Computed values

Cd$_6$S$_3$Se$_2$Te [P4/mmm], pressurized to 4 GPa | PBE (remark: doubtful) | density of states within about 0.4 eV of the Fermi level 0.144 states/eV per atom
Sn$_2$Si$_4$C$_5$Ge [Pm] | PBEsol | density of states within about 0.4 eV of the Fermi level 0.094 states/eV per atom
L12 Pt$_3$Mn, FM ordering | PBE | density of states within about 0.4 eV of the Fermi level 0.815 states/eV per atom | spin polarisation near the Fermi level 29.45 % | largest spin moment on one atom 3.811 μB; vs experiment: Pt3Mn (Cu3Au type, Pm-3m): ordered moment 3.64 μB (for Mn)
NbW3S8 [Cm], -1% uniaxial strain along [010] | LDA | density of states within about 0.4 eV of the Fermi level 0.309 states/eV per atom
HfZrNb$_2$O$_8$ [Amm2], -2% (001) biaxial strain | PBEsol (remark: doubtful: the average over energy may be far from the value at the Fermi level itself, and can even change the other way) | density of states within about 0.4 eV of the Fermi level 0.575 states/eV per atom
TaTiO$_4$ [P$\bar{4}$2$_1$m] | PBE (remark: doubtful) | density of states within about 0.4 eV of the Fermi level 0.446 states/eV per atom | spin polarisation near the Fermi level 56.56 %
V$_2$MoS$_6$ [P4$_2$/mnm] | LDA | density of states within about 0.4 eV of the Fermi level 0.737 states/eV per atom
ordered WGe$_{0.5}$Si$_{1.5}$ [Pm], uniaxial strain ε = -1.5% along [001] | PBEsol | density of states within about 0.4 eV of the Fermi level 0.158 states/eV per atom | energy relative to the unstrained cell 4.591 meV/atom | uniaxial stress, positive in tension -7.265 GPa
ordered W$_{0.5}$Mo$_{0.5}$N [Imm2], uniaxial strain ε = +1.2% along [010] | PBE | density of states within about 0.4 eV of the Fermi level 0.562 states/eV per atom | energy relative to the unstrained cell 2.490 meV/atom | uniaxial stress, positive in tension 6.474 GPa
Fe$_5$NiO$_8$ [R$\bar{3}$m], +0.5% (0001) biaxial strain | LDA (remark: not the ground state; doubtful: the cells may be in different spin or electronic states, so their differences needn't come from the stated change) | density of states within about 0.4 eV of the Fermi level 1.193 states/eV per atom | spin polarisation near the Fermi level -18.22 % | largest spin moment on one atom 3.681 μB
Nb2CN [P-3m1], P-3m1 order with 25% unlike pairs | r2SCAN | density of states within about 0.4 eV of the Fermi level 0.386 states/eV per atom
chromium(III) nitride (CrN) [I4/mmm] | LDA (remark: doubtful) | density of states within about 0.4 eV of the Fermi level 0.776 states/eV per atom